- α-P4S3 (Pnma): DFT-LDA ΔE_f -0.12 eV atom⁻¹; vs experimental value: formation enthalpy -37 kcal/mol (298 K)